optB88-vdW//rev-vdW-DF2 gives the overall reaction 3 Ni(CO)4(g) + 1 Al(CH3)3(g) ⟶ Ni3Al(s) + 12 CO(g) + 3 CH3(g) (remark: this method missed its lab check, putting depositions too far uphill) an electronic reaction energy of 11.93 eV, a reaction free energy with each gas at 1 bar (200 °C) of 4.00 eV, a reaction free energy with each gas at 1 bar (300 °C) of 2.52 eV and a reaction free energy with each gas at 1 bar (400 °C) of 1.06 eV.
rev-vdW-DF2 predicts that the reaction Sc(N(CH3)2)3(g) + 3 SiH2I2(g) → ScSi(s) + 2 SiHI3(g) + 3 CH3NCH2(g) + 7/2 H2(g) (remark: this method missed its lab check, putting depositions too far uphill) has an electronic reaction energy of 2.58 eV, a reaction free energy with each gas at 1 bar (200 °C) of -0.60 eV, a reaction free energy with each gas at 1 bar (300 °C) of -1.16 eV and a reaction free energy with each gas at 1 bar (400 °C) of -1.72 eV.
rev-vdW-DF2 predicts that the reaction 1/2 [Cu(iPr-amd)]2(g) + 7/2 [AlH(CH3)2]2(g) → CuAl2(s) + Al(iPr-amd)(CH3)2(g) + 4 Al(CH3)3(g) + 7/2 H2(g) (iPr-amd: N,N'-diisopropylacetamidinate) (remark: this method missed its lab check, putting depositions too far uphill) has an electronic reaction energy of -0.29 eV, a reaction free energy with each gas at 1 bar (200 °C) of -3.58 eV, a reaction free energy with each gas at 1 bar (300 °C) of -4.21 eV and a reaction free energy with each gas at 1 bar (400 °C) of -4.84 eV.
optB88-vdW//rev-vdW-DF2 predicts that the reaction Cu(hfac)(vtms)(g) + 21/8 O3(g) → Cu(s) + vtms(g) + 5/4 CF4(g) + 7/8 CO2(g) + 23/8 CO(g) + 21/8 O2(g) + HF(g) (hfac: hexafluoroacetylacetonate, vtms: vinyltrimethylsilane, SiC5H12) (remark: this method missed its lab check, putting depositions too far uphill) has an electronic reaction energy of -7.03 eV, a reaction free energy with each gas at 1 bar (200 °C) of -11.78 eV, a reaction free energy with each gas at 1 bar (300 °C) of -12.71 eV and a reaction free energy with each gas at 1 bar (400 °C) of -13.62 eV.
optB88-vdW//rev-vdW-DF2 predicts that the reaction ZrCpCl3(g) + 7 Al(C2H5)3(g) → ZrAl3(s) + Al(C2H5)2Cp(g) + 3 AlCl(g) + 19 C2H4(g) + 19/2 H2(g) (remark: this method missed its lab check, putting depositions too far uphill) has an electronic reaction energy of 21.51 eV, a reaction free energy with each gas at 1 bar (200 °C) of 3.59 eV, a reaction free energy with each gas at 1 bar (300 °C) of 0.44 eV and a reaction free energy with each gas at 1 bar (400 °C) of -2.69 eV.
r2SCAN+rVV10//rev-vdW-DF2 predicts that the reaction 2 MoCl4(g) + 2 N2H4(g) → Mo2N(s) + 3/2 N2(g) + 8 HCl(g) (remark: this method missed its lab check, putting depositions too far uphill) has an electronic reaction energy of 0.43 eV, a reaction free energy with each gas at 1 bar (200 °C) of -3.69 eV, a reaction free energy with each gas at 1 bar (300 °C) of -4.35 eV and a reaction free energy with each gas at 1 bar (400 °C) of -5.03 eV.
optB88-vdW//rev-vdW-DF2 predicts that the reaction NbH3Cp2(g) + 2 SiHCl3(g) + 3/2 H2(g) → NbSi2(s) + 2 CpH(g) + 6 HCl(g) (remark: this method missed its lab check, putting depositions too far uphill) has an electronic reaction energy of 4.55 eV, a reaction free energy with each gas at 1 bar (200 °C) of 2.14 eV, a reaction free energy with each gas at 1 bar (300 °C) of 1.63 eV and a reaction free energy with each gas at 1 bar (400 °C) of 1.14 eV.
r2SCAN+rVV10//rev-vdW-DF2 predicts that MoI4(g) + 4 SiH3N(CH3)2(g) → MoSi2(s) + 4 CH3NCH2(g) + 2 SiI2(g) + 8 H2(g) (remark: this method missed its lab check, putting depositions too far uphill) has an electronic reaction energy of 6.42 eV, a reaction free energy with each gas at 1 bar (200 °C) of 0.06 eV, a reaction free energy with each gas at 1 bar (300 °C) of -1.05 eV and a reaction free energy with each gas at 1 bar (400 °C) of -2.17 eV.
rev-vdW-DF2 gives the reaction Rh(MeCp)(chd)(g) + 12 HCOOH(g) → Rh(s) + 24 CO(g) + 39/2 H2(g) (chd: 1,3-cyclohexadiene) (remark: this method missed its lab check, putting depositions too far uphill) an electronic reaction energy of 29.35 eV, a reaction free energy with each gas at 1 bar (200 °C) of 3.98 eV, a reaction free energy with each gas at 1 bar (300 °C) of -0.25 eV and a reaction free energy with each gas at 1 bar (400 °C) of -4.50 eV.
r2SCAN+rVV10//rev-vdW-DF2 gives the HfBr4 + SiH3Cl reaction HfBr4(g) + 3/2 SiH3Cl(g) → HfSi(s) + 1/2 SiHCl3(g) + 4 HBr(g) (remark: this method missed its lab check, putting depositions too far uphill) an electronic reaction energy of 3.83 eV, a reaction free energy with each gas at 1 bar (200 °C) of 2.66 eV, a reaction free energy with each gas at 1 bar (300 °C) of 2.44 eV and a reaction free energy with each gas at 1 bar (400 °C) of 2.22 eV.
r2SCAN+rVV10//rev-vdW-DF2 predicts that the reaction 1/2 [CoCl2]2(g) + 5/3 SiH3N(CH3)2(g) → CoSi(s) + 2/3 SiCl3N(CH3)2(g) + CH3NCH2(g) + 3 H2(g) (remark: this method missed its lab check, putting depositions too far uphill) has an electronic reaction energy of -1.67 eV, a reaction free energy with each gas at 1 bar (200 °C) of -3.04 eV, a reaction free energy with each gas at 1 bar (300 °C) of -3.27 eV and a reaction free energy with each gas at 1 bar (400 °C) of -3.51 eV.
r2SCAN+rVV10//rev-vdW-DF2 gives the reaction Ti(CH3)2Cp2(g) + 4 SiH2I2(g) → TiSi(s) + SiI4(g) + 6 C2H4(g) + 2 SiI2(g) (remark: this method missed its lab check, putting depositions too far uphill) an electronic reaction energy of 4.35 eV, a reaction free energy with each gas at 1 bar (200 °C) of 1.56 eV, a reaction free energy with each gas at 1 bar (300 °C) of 0.93 eV and a reaction free energy with each gas at 1 bar (400 °C) of 0.31 eV.